According to PBE+D3, trigonal Al₃As₂Sb [P3m1, No. 156] (remark: doubtful) has a CBM effective mass of 0.34 m₀.
According to PBE+D3(BJ), MoSeTe [P63mc] has a CBM effective mass of 0.49 m₀.
According to LDA (VWN), Al2AsSb [P-4m2] has a CBM effective mass of 0.11 m₀.
According to DFT-LDA, monoclinic Hf₂N₄Si [Pm, No. 6] (remark: doubtful) has a CBM effective mass of 1.05 m₀.
According to DFT (PBEsol), orthorhombic HfSiO₄ (hafnium silicate) [Pmmm, No. 47] (pressure: 5 GPa) has a CBM effective mass of 0.59 m₀.
At the DFT-LDA level, B3SbP2 [Cc] shows a CBM effective mass of 0.29 m₀.
At the PBEsol+D3(BJ) level, an isolated sheet of AlSe (aluminum monoselenide) shows a CBM effective mass of 0.33 m₀.
At the DFT (PBE) level, LaLuAl2O6 [R32] (remark: doubtful) shows a CBM effective mass of 1.67 m₀.
At the DFT-LDA level, an isolated sheet of ordered MoS₀.₅Se₁.₅ (biaxial in-plane strain ε = -0.8%) (remark: doubtful) shows a CBM effective mass of 0.64 m₀.
According to PBE+D3(BJ), LuNbP2I2 [Pm] (+1.5% biaxial strain in the (100) plane) (remark: doubtful) has a CBM effective mass of 1.18 m₀.
At the DFT (PBEsol) level, YIn4N5 [R-3m] shows a CBM effective mass of 0.10 m₀.
According to GFN1-xTB (tight binding), β-copper(I) tetraiodomercurate(II) (uniaxial strain ∥ [110]: -1.2%) has a CBM effective mass of 0.22 m₀.
At the DFT (PBEsol) level, GeSiO4 [P-421m] (-1% biaxial strain in the (001) plane) shows a CBM effective mass of 0.35 m₀.
According to mBJ, tetragonal AsO₈PSc₂ [I4̄m2, No. 119] ((001) biaxial strain, ε = +0.75%) (remark: doubtful: the k-points may have missed a band edge, or a crossing of bands) has a CBM effective mass of 1.02 m₀.
At the GFN1-xTB (tight binding) level, 3C-SiC [F-43m] (remark: doubtful: the result may have an error that comes from the set-up or the analysis) shows a CBM effective mass of 0.43 m₀. In experiments on SiC (F-43m), the electron mass is 0.32 m_e (3C, conductivity).
At the DFT (PBE) level, monoclinic Cd₃GeIn₂O₈ [Cm, No. 8] shows a CBM effective mass of 0.15 m₀.